DFT results

Q: What does r2SCAN+rVV10 give for one Cl2 molecule in fluorosilicate glass (SiOF) with 7% F (modelled as Si36F8O68) (at one cell's bottleneck, in a ring of 11 Si and 11 O atoms, centred 1.98 Å from the nearest atom of the undisturbed glass, closest contact Cl to F 2.76 Å, at the transition state) (remark: the glass is a bond-switching model)?
A: The net charge of the molecule from Bader analysis is 0.03 e, the molecular bond length is 1.974 Å, the max. atomic displ. (host atoms) is 1.64 Å and the strain energy E$_{strain}$ of the host glass is 1.02 eV.

Task: estimate the a mean-field microkinetic model on RPBE//rev-vdW-DF2 (worse than guessing on published processes) result for the MoO$_{2}$Br$_{2}$/HCOOH thermal ALD process for Mo on Mo(321) (doses: 10 Pa for 2 s then 100 Pa for 10 s, with 5 s purges) (remark: this model missed its lab check; every site acts as a step edge in the model; saturation is unsure, as dense layers rebuild the surface; no growth of Mo; that may be false, as this functional puts deposition too far uphill).
Answer: net Mo loading per cycle at T = 100 °C 0.00 atoms/nm², net Mo loading per cycle at T = 200 °C 0.00 atoms/nm², net Mo loading per cycle at T = 300 °C 0.00 atoms/nm² and net Mo loading per cycle at T = 400 °C -0.025 atoms/nm²

Q: What does RPBE//r2SCAN+rVV10 give for the etch step (*N)2(*NH)SiF + HF(g) + NH3(g) → (*N)(*NH)SiF2 + *NH + NH3(g) (HF breaking the Si-N back bond (to *N), with NH3 as the proton's relay) on β-Si3N4(0001) with 6.0 OH and 6.0 NH per nm² (1.50 nm² cell) (remark: not checked against measurements; the surface is metastable, as it has a lower form)?
A: The energy of co-adsorption of both molecules prior to reaction (exothermic negative) is -0.76 eV, the relative energy of the separated products (separated reactants = 0) is 0.72 eV, the reaction energy E$_{rxn}$ (separated reactants to separated products, best of the sites sampled) is 0.12 eV and the ΔE (separated reactants → adsorbed products) is 0.57 eV.

Q: What does CCSD(T)//ωB97X-D3(BJ) give for the Ag(NH$_{3}$)⁺ + Cl + 2e⁻ channel in electron ionization of gaseous AgCl(NH$_{3}$) (remark: not checked against measurements)?
A: The 0 K thermochemical limit for the reaction is 10.06 eV.